zinc blende Al₀.₆₇Sc₀.₃₃N doped with Ti on 6.25% of cation sites, charge-compensated by cation vacancies on 2.08% of cation sites (stress-free, one quasi-random Al28Sc16Ti3N48 cell) was studied in r2SCAN (remark: not checked against measurements), where its relative energy (wurtzite phase = 0) equals 120.2 meV per formula unit.
Lu-doped zinc-blende GaN (33.3% of cations replaced) (stress-free, one quasi-random Ga32Lu16N48 cell) was studied in r2SCAN+rVV10 (remark: not checked against measurements), where its relative energy (wurtzite phase = 0) equals 62.7 meV per formula unit.
layered hexagonal (held flat) GaN with Ti on 12.5% of the cation sites and compensating vacancies on 4.17% of the cation sites (stress-free, one quasi-random Ga40Ti6N48 cell) was studied in HSE06 on r2SCAN+rVV10 geometries (remark: not checked against measurements), where its relative energy (wurtzite phase = 0) equals 342.7 meV per formula unit.
Within r2SCAN+rVV10, rock-salt AlN doped with 25 at.% In (cation basis) (stress-free, one quasi-random Al36In12N48 cell) (remark: this method missed its lab check) is found to have a relative energy (wurtzite phase = 0) of 462.5 meV per formula unit.